Formula; Space group; System; Theory; Result; experimental value
AlFe3Zr2; P6_3/mmc, no. 194; -; r²SCAN; "maximum magnetic moment on an individual atom 2.33 Bohr magnetons; μ_0M 0.00 T; magnitude of the spin polarisation P at the Fermi energy 0.00 %; FM stabilisation energy against the most favourable competing order -15 meV per magnetic atom"; -
Sb3AsS6(012) slab; Pmc2_1, no. 26; -; r²SCAN+rVV10; surface energy per unit area 0.29 J/m²; -
Gd2SCl4; C2/c, no. 15; -; r²SCAN+rVV10; E_form -2.62 eV per atom; -
Zr2La2O7 pyrochlore; -; -; r²SCAN; "density 6.01 g/cm^3; E_hull (compound itself excluded from the hull) -57 meV/atom; cohesive energy per atom 7.36 eV per atom"; density = 5940 kg/m³
Ba2NF; R-3m, no. 166; -; HSE; calculated band gap E_g 1.85 eV; -
AlTi2(10-13) slab; P6_3/mmc, no. 194; -; r²SCAN; work function Φ 3.86 eV; -
Ga3Au4Ca2; C2/m, no. 12; -; r²SCAN; "density 10.08 g/cm^3; E_hull (compound itself excluded from the hull) 78 meV/atom; cohesive energy per atom 3.48 eV per atom; total DOS at the Fermi energy 0.42 per eV per atom"; -
Zn3Te2S; Cc; (101) surface; r²SCAN+rVV10; surface energy per unit area 0.48 J/m²; -